Y3AgZn3Si2 (P-62m) | SCAN+rVV10 | calculated band gap 0.00 eV
Cu2ZnZrSe4 (I-42m), [001], [100] shear strain component = +4.5% | HSE12 | calculated band gap 2.11 eV
Ag2Cu (P4/nmm) | HSEsol | calculated band gap 0.00 eV
Ba2CdWO6 (I4/m), under 4 GPa pressure | N12-SX | calculated band gap 4.79 eV